At the r²SCAN level, half-Heusler TiPtGe (F-43m) (remark: without LO-TO splitting) shows a highest optical phonon frequency at Γ of 249 cm^-1.